SrPdSn2Si (I4mm); DFT (PBEsol); volume: 23 A^3/atom
Ag2GePbS2Se2 (#5); hybrid DFT (HSE06); volume: 25 A^3/atom
BaHNSr (#160); PET-OMAD-S (machine-learned potential); volume: 21 A^3/atom
stannite-type CuInMn2Se4 (#121), -2.25% biaxial strain in the (001) plane; B3LYP; volume: 26 A^3/atom
LaPRh (#109); DFT (LDA); volume: 20 A^3/atom
MoSn3S6Se2 (C2/m); PET-OMat-S (machine-learned potential); volume: 25 A^3/atom
FeNi5 (#123); MACE-MPA-0 (machine-learned potential); volume: 11 A^3/atom
Cu2SrTe2 (#139), -1.2% uniaxial strain along [100]; rev-vdW-DF2; volume: 25 A^3/atom
Sr2MgSb2 (Cmc21); PET-OMat-S (machine-learned potential); volume: 35 A^3/atom
CuTi2V3 (#166); hybrid DFT (HSE06); volume: 14 A^3/atom
BaMg2N2 (#164); DFT (r2SCAN); volume: 16 A^3/atom
As2Ga7Sb5 (#160), at 2 GPa; DFT (PBEsol); volume: 26 A^3/atom
ZrPtPd2 (Cmcm); DFT (PBEsol); volume: 16 A^3/atom
AgRu2Ta (#119); DFT (LDA); volume: 15 A^3/atom
CGaTa2 (#160); hybrid DFT (HSE06); volume: 14 A^3/atom
GeS4Sc2 (#166); PET-OMat-S+D3(BJ) (machine-learned potential); volume: 22 A^3/atom